Calculated properties

hydrolytic cleavage of the indium–oxygen bond of the In₂O₃ model compound InF₂(H₂O)-OIn(OH)₂(H₂O) by H2O in an aqueous medium, neat H₂O, hydrolytic route, 3 added explicit H₂O
functional: PBE0-D3(BJ)/SMD//B3LYP-D4
remark: this method missed its lab check; the metal has fewer neighbors than in many solids, so may react far more easily than its film; the metal may hold too few waters; ωB97M-V's barriers on metals are below measured ones; forms with a further bridge, which can be much lower, were left out
Δ‡G at 25 °C (greatest increase from the reactants or any preceding local minimum): 43.6 kJ mol⁻¹
log10 of the reaction rate per bond in 1/s from the Eyring equation for pure water at 25 °C: 5.2

the aqueous cleavage of the Ge-O bond of Ge(OH)F2-OGe(OH)3 (a cluster model of GeO2) by OH⁻, 3 further explicit waters, etchant at 1 mol/L, an alternative to the lowest path found, associative path
functional: ωB97M-V/SMD//B3LYP-D4
remark: this method missed its lab check
Δ‡G at 25 °C (greatest increase from the reactants or any preceding local minimum): 59.4 kJ mol⁻¹

Si-N bond breaking by H2O (H₂SO₄-assisted, aqueous, Si3N4 cluster model Si(NHSiH₃)₂F-NHSiH₃), 3 additional explicit water molecules, 1 M preassociated etchant, associative pathway
functional: ωB97M-V/C-PCM//B3LYP-D4
remark: this method missed its lab check; ωB97M-V's Si-N barriers are far below those from measured etch rates
overall free-energy barrier ΔG‡ (25 °C, largest climb from the reactants or any earlier minimum, even an off-pathway one): 95.7 kJ mol⁻¹
log10 of the per-bond transition state theory rate in s⁻¹ at 25 °C with 1 M preformed etchant complex: -4.0

reaction of F⁻ with the Ge(GeH₃)₂(OH)–H cluster model of Ge that breaks the Ge–H bond in water, direct mechanism with no adduct intermediate, 3 additional explicit waters, etchant concentration 1 mol/L
functional: r2SCAN-D4/SMD//B3LYP-D4
remark: this method missed its lab check; rough, as its top isn't a saddle; ωB97M-V's barriers for Ge and SiGe are far above those from measured etch rates
Δ‡G at 25 °C (greatest increase from the reactants or any preceding local minimum): 135.5 kJ mol⁻¹
per-bond log10 TST rate (rate in s⁻¹) for 1 M etchant at T = 25 °C: -10.9

aqueous-phase Si–H bond breaking induced by OH⁻ in the Si(GeH₃)₃–H cluster representing SiGe, associative pathway, 3 additional explicit waters, etchant concentration 1 mol/L
functional: r2SCAN-D4/SMD//B3LYP-D4
remark: this method missed its lab check
Δ‡G at 25 °C (greatest increase from the reactants or any preceding local minimum): 75.0 kJ mol⁻¹
per-bond log10 TST rate (rate in s⁻¹) for 1 M etchant at T = 25 °C: -0.3

Si-N bond breaking by H2O (H₃PO₄-assisted, aqueous, Si3N4 cluster model Si(NH₂)₂F-NH₂), extra explicit waters: 3, etchant: 1 M, mechanism: associative, path: alternative to the lowest found
functional: PBE0-D3(BJ)/SMD//B3LYP-D4
remark: this method missed its lab check; ωB97M-V's Si-N barriers are far below those from measured etch rates
Δ‡G at 25 °C (greatest increase from the reactants or any preceding local minimum): 102.7 kJ mol⁻¹

Si(NHSiH₃)(NH₂)₂-NHSiH₃ + H₃PO₄ reaction in water (Si–N bond breaking, silicon nitride cluster model), associative pathway, 3 additional explicit waters, etchant concentration 1 mol/L
functional: ωB97M-V/C-PCM//B3LYP-D4
remark: this method missed its lab check; probably overstates the barrier, as another protonated group would leave first; ωB97M-V's Si-N barriers are far below those from measured etch rates
overall free-energy barrier ΔG‡ (25 °C, largest climb from the reactants or any earlier minimum, even an off-pathway one): 55.6 kJ mol⁻¹
per-bond log10 TST rate (rate in s⁻¹) for 1 M etchant at T = 25 °C: 3.0

Si-O bond breaking by HCl(aq) in SiO₂ modeled as a Si(OH)₃-OSiH₃ cluster, direct reaction with 1 molar preassociated etchant, no adduct formed, 3 added explicit waters, not the lowest path identified
functional: LC-ωPBE-D3(BJ)/SMD//B3LYP-D4
remark: this method missed its lab check
Δ‡G at 25 °C (greatest increase from the reactants or any preceding local minimum): 93.8 kJ mol⁻¹

aqueous oxidation of the Si-Si bond of SiH2(OH)-Si(GeH3)3 (a cluster model of SiGe) by peracetic acid, with 3 extra water molecules treated explicitly, 1 mol L⁻¹ etchant, oxidation via a multistep mechanism
functional: ωB97M-V/SMD//B3LYP-D4
remark: this method missed its lab check
Δ‡G at 25 °C (greatest increase from the reactants or any preceding local minimum): 79.7 kJ mol⁻¹
per-bond log10 TST rate (rate in s⁻¹) for 1 M etchant at T = 25 °C: -1.2
base-10 logarithm of the second-order rate constant per bond in L/(mol·s) from the Eyring equation at 25 °C and infinite dilution: -1.2

Si–O bond cleavage in SiH(OSiH₃)₂–OSiH₃ (hydrogen silsesquioxane cluster model) by HF with H₃O⁺ in aqueous solution, 3 additional explicit water molecules, 1 M preassociated etchant, associative pathway
functional: ωB97M-V/C-PCM//B3LYP-D4
remark: this method missed its lab check
Δ‡G at 25 °C (greatest increase from the reactants or any preceding local minimum): 85.6 kJ mol⁻¹
log10 of the per-bond transition state theory rate in s⁻¹ at 25 °C with 1 M preformed etchant complex: -2.2

HF₂⁻-induced rupture of the Si–C bond of Si(OH)F₂-CH₂SiH₃ (a molecular model of SiC or SiCO) in aqueous media, associative pathway, 3 additional explicit waters, etchant concentration 1 mol/L
functional: ωB97M-V/C-PCM//B3LYP-D4
remark: this method missed its lab check; B3LYP-D4 and ωB97M-V disagree, so the saddle may be misplaced
Δ‡G at 25 °C (greatest increase from the reactants or any preceding local minimum): 113.1 kJ mol⁻¹
per-bond log10 TST rate (rate in s⁻¹) for 1 M etchant at T = 25 °C: -7.0

aqueous cleavage of the Si-O bond of Si(CH2NH2)(OH)2-OSiH3 (a cluster model of a low-k film or a silane's monolayer) by OH⁻, extra explicit waters: 3, etchant: 1 M, mechanism: associative, path: alternative to the lowest found
functional: PBE0-D3(BJ)/SMD//B3LYP-D4
remark: this method missed its lab check
Δ‡G at 25 °C (greatest increase from the reactants or any preceding local minimum): 73.0 kJ mol⁻¹

Si-Ge bond breaking by OH⁻(aq) in SiGe modeled as a SiH₂(GeH₃)-GeH₃ cluster, microsolvated by 3 extra waters, 1 mol/L etchant, direct reaction without forming an adduct, not the most favorable path found
functional: PBE0-D3(BJ)/SMD//B3LYP-D4
remark: this method missed its lab check; ωB97M-V's barriers for Ge and SiGe are far above those from measured etch rates
Δ‡G at 25 °C (greatest increase from the reactants or any preceding local minimum): 61.3 kJ mol⁻¹

H₃O⁺-mediated Si–N hydrolysis in the SiN_x cluster model Si(NH₂)₂F-NH₂ in aqueous acid, extra explicit waters: 3, etchant: 1 M, mechanism: associative, path: alternative to the lowest found
functional: PBE0-D3(BJ)/SMD//B3LYP-D4
remark: this method missed its lab check; ωB97M-V's Si-N barriers are far below those from measured etch rates
Δ‡G at 25 °C (greatest increase from the reactants or any preceding local minimum): 51.8 kJ mol⁻¹

aqueous cleavage of the Si-O bond of SiF3-OSi(CH3)3 (a cluster model of a silylated oxide or low-k film) by HF, associative pathway, 3 additional explicit waters, etchant concentration 1 mol/L
functional: LC-ωPBE-D3(BJ)/SMD//B3LYP-D4
remark: this method missed its lab check
Δ‡G at 25 °C (greatest increase from the reactants or any preceding local minimum): 45.6 kJ mol⁻¹
per-bond log10 TST rate (rate in s⁻¹) for 1 M etchant at T = 25 °C: 4.8

Si(NH₂)₂F-NHSiH₃ + HF reaction in water (Si–N bond breaking, silicon nitride cluster model), 1 further explicit water, etchant at 1 mol/L, associative path
functional: LC-ωPBE-D3(BJ)/SMD//B3LYP-D4
remark: this method missed its lab check; probably overstates the barrier, as another protonated group would leave first; ωB97M-V's Si-N barriers are far below those from measured etch rates
Δ‡G at 25 °C (greatest increase from the reactants or any preceding local minimum): 79.3 kJ mol⁻¹
per-bond log10 TST rate (rate in s⁻¹) for 1 M etchant at T = 25 °C: -1.1

hydrolysis of the Ge–H bond in the germanium cluster model GeH(GeH₃)₂–H in aqueous solution, 6 additional explicit water molecules, pure water, direct pathway without an adduct
functional: ωB97M-V/SMD//B3LYP-D4
remark: this method missed its lab check; ωB97M-V's barriers for Ge and SiGe are far above those from measured etch rates
Δ‡G at 25 °C (greatest increase from the reactants or any preceding local minimum): 192.5 kJ mol⁻¹
log10 of the reaction rate per bond in 1/s from the Eyring equation for pure water at 25 °C: -20.9

the aqueous cleavage of the V-O bond of VO(OH)2-OVO(OH)2 (a cluster model of V2O5) by HF with H3O⁺, 3 further explicit waters, etchant at 1 mol/L, its parts already together, a path on which the metal first binds the new group
functional: ωB97M-V/SMD//B3LYP-D4
remark: this method missed its lab check; the metal has fewer neighbors than in many solids, so may react far more easily than its film; the metal may hold too few waters; ωB97M-V's barriers on metals are below measured ones; forms with a further bridge, which can be much lower, were left out
Δ‡G at 25 °C (greatest increase from the reactants or any preceding local minimum): 44.8 kJ mol⁻¹
log10 of the per-bond transition state theory rate in s⁻¹ at 25 °C with 1 M preformed etchant complex: 4.9

water-induced splitting of the Si–N linkage of Si(OH)₃-NH₂ (a molecular model of silicon nitride) in aqueous media, +2 explicit H2O, pure H2O, associative
functional: ωB97M-V/C-PCM//B3LYP-D4
remark: this method missed its lab check; ωB97M-V's Si-N barriers are far below those from measured etch rates
Δ‡G at 25 °C (greatest increase from the reactants or any preceding local minimum): 63.8 kJ mol⁻¹
log10 of the reaction rate per bond in 1/s from the Eyring equation for pure water at 25 °C: 1.6

Ti-O bond breaking by H₃PO₄(aq) in TiO₂ modeled as a Ti(OH)₃-OTi(OH)₃ cluster, extra explicit waters: 3, etchant: 1 M, path: new group binds to the metal first
functional: ωB97M-V/C-PCM//B3LYP-D4
remark: this method missed its lab check; rough, as its top isn't a saddle; B3LYP-D4 and ωB97M-V disagree, so the saddle may be misplaced; the metal has fewer neighbors than in many solids, so may react far more easily than its film; the metal may hold too few waters; ωB97M-V's barriers on metals are below measured ones; forms with a further bridge, which can be much lower, were left out
Δ‡G at 25 °C (greatest increase from the reactants or any preceding local minimum): 57.1 kJ mol⁻¹
per-bond log10 TST rate (rate in s⁻¹) for 1 M etchant at T = 25 °C: 2.8

the aqueous cleavage of the Si-N bond of Si(NH2)3-NHCH3 (a cluster model of SiCN) by H3PO4, 3 further explicit waters, etchant at 1 mol/L, an alternative to the lowest path found, associative path
functional: PBE0-D3(BJ)/SMD//B3LYP-D4
remark: this method missed its lab check; ωB97M-V's Si-N barriers are far below those from measured etch rates
Δ‡G at 25 °C (greatest increase from the reactants or any preceding local minimum): 52.5 kJ mol⁻¹

Si-N bond breaking by H2O (H₃PO₄-assisted, aqueous, Si3N4 cluster model Si(OH)₃-N(SiH₃)₂), associative pathway, 3 additional explicit waters, etchant concentration 1 mol/L
functional: PBE0-D3(BJ)/SMD//B3LYP-D4
remark: this method missed its lab check; ωB97M-V's Si-N barriers are far below those from measured etch rates
Δ‡G at 25 °C (greatest increase from the reactants or any preceding local minimum): 76.6 kJ mol⁻¹
per-bond log10 TST rate (rate in s⁻¹) for 1 M etchant at T = 25 °C: -0.6

the aqueous cleavage of the Si-N bond of SiF3-N(SiH3)2 (a cluster model of silicon nitride) by acid hydrolysis with H3O⁺, 3 further explicit waters, etchant at 1 mol/L, associative path
functional: PBE0-D3(BJ)/SMD//B3LYP-D4
remark: this method missed its lab check; ωB97M-V's Si-N barriers are far below those from measured etch rates
Δ‡G at 25 °C (greatest increase from the reactants or any preceding local minimum): 66.2 kJ mol⁻¹
per-bond log10 TST rate (rate in s⁻¹) for 1 M etchant at T = 25 °C: 1.2

the aqueous cleavage of the Si-O bond of Si(CH3)(OH)2-OSi(OH)3 (a cluster model of a low-k organosilicate) by HF, 3 further explicit waters, etchant at 1 mol/L, associative path
functional: r2SCAN-D4/SMD//B3LYP-D4
remark: this method missed its lab check
Δ‡G at 25 °C (greatest increase from the reactants or any preceding local minimum): 64.4 kJ mol⁻¹
per-bond log10 TST rate (rate in s⁻¹) for 1 M etchant at T = 25 °C: 1.5

Ga-P bond breaking by OH⁻(aq) in GaP modeled as a Ga(OH)₂(H₂O)-PH₂ cluster, no further explicit waters, etchant at 1 mol/L, an alternative to the lowest path found, hydrolysis
functional: r2SCAN-D4/SMD//B3LYP-D4
remark: this method missed its lab check; the metal has fewer neighbors than in many solids, so may react far more easily than its film; the metal may hold too few waters; with so few waters the separated reactants lie too high, so the etchant seems too reactive; ωB97M-V's barriers on metals are below measured ones
Δ‡G at 25 °C (greatest increase from the reactants or any preceding local minimum): 111.9 kJ mol⁻¹

HF-facilitated water attack on cluster-modeled SiO₂ (SiF₃-OSiH₃) with Si-O bond rupture in an aqueous medium, associative pathway, 3 additional explicit waters, etchant concentration 1 mol/L
functional: LC-ωPBE-D3(BJ)/SMD//B3LYP-D4
remark: this method missed its lab check
overall free-energy barrier ΔG‡ (25 °C, largest climb from the reactants or any earlier minimum, even an off-pathway one): 52.3 kJ mol⁻¹
per-bond log10 TST rate (rate in s⁻¹) for 1 M etchant at T = 25 °C: 3.6

oxidative attack of aqueous HO₂⁻ on the Si–Ge bond of the SiH₂F–GeH₃ cluster model of SiGe, with 3 extra water molecules treated explicitly, 1 mol L⁻¹ etchant, oxidation via a multistep mechanism
functional: DLPNO-CCSD(T)/CBS//B3LYP-D4 plus ωB97M-V/SMD solvation
remark: this method missed its lab check; another path, with a much lower barrier, may be taken instead; ωB97M-V's barriers for Ge and SiGe are far above those from measured etch rates
Δ‡G at 25 °C (greatest increase from the reactants or any preceding local minimum): 23.1 kJ mol⁻¹
per-bond log10 TST rate (rate in s⁻¹) for 1 M etchant at T = 25 °C: 8.7

aqueous oxidation of the Si-H bond of Si(OSiH3)3-H (a cluster model of silicon's native oxide) by H2O2 with HF, 1 mol dm⁻³ preassociated etchant, 3 further water molecules treated explicitly, oxidation in more than one elementary step
functional: ωB97M-V/SMD//B3LYP-D4
remark: this method missed its lab check
Δ‡G at 25 °C (greatest increase from the reactants or any preceding local minimum): 129.5 kJ mol⁻¹
log10 of the per-bond transition state theory rate in s⁻¹ at 25 °C with 1 M preformed etchant complex: -9.9

the aqueous cleavage of the Si-N bond of Si(SiH3)(NH2)2-NHSiH3 (a cluster model of silicon-rich nitride) by HF, 3 further explicit waters, etchant at 1 mol/L, a second alternative to the lowest path found, associative path
functional: LC-ωPBE-D3(BJ)/SMD//B3LYP-D4
remark: this method missed its lab check; ωB97M-V's Si-N barriers are far below those from measured etch rates
Δ‡G at 25 °C (greatest increase from the reactants or any preceding local minimum): 73.9 kJ mol⁻¹

Si-O cleavage by HF₂⁻(aq) in a borosilicate glass model (cluster: Si(OH)₃-OB(OH)₃⁻), extra explicit waters: 3, etchant: 1 M, mechanism: associative, path: alternative to the lowest found
functional: PBE0-D3(BJ)/SMD//B3LYP-D4
remark: this method missed its lab check; continuum solvation is poor at so high a charge
Δ‡G at 25 °C (greatest increase from the reactants or any preceding local minimum): 66.1 kJ mol⁻¹

oxidation by aqueous Br₂ of the Si–Si bond in silicon modeled as a Si(OH)₃–SiH₃ cluster, concerted oxidation with 3 additional explicit waters, etchant concentration 1 mol L⁻¹
functional: ωB97M-V/SMD//B3LYP-D4
remark: this method missed its lab check
Δ‡G at 25 °C (greatest increase from the reactants or any preceding local minimum): 82.7 kJ mol⁻¹
per-bond log10 TST rate (rate in s⁻¹) for 1 M etchant at T = 25 °C: -1.7
base-10 logarithm of the second-order rate constant per bond in L/(mol·s) from the Eyring equation at 25 °C and infinite dilution: -1.7

the aqueous cleavage of the Si-O bond of Si(NHSiH3)2(OH)-OSiH3 (a cluster model of silicon oxynitride) by H3PO4, 3 further explicit waters, etchant at 1 mol/L, associative path
functional: r2SCAN-D4/SMD//B3LYP-D4
remark: this method missed its lab check
Δ‡G at 25 °C (greatest increase from the reactants or any preceding local minimum): 57.8 kJ mol⁻¹
per-bond log10 TST rate (rate in s⁻¹) for 1 M etchant at T = 25 °C: 2.7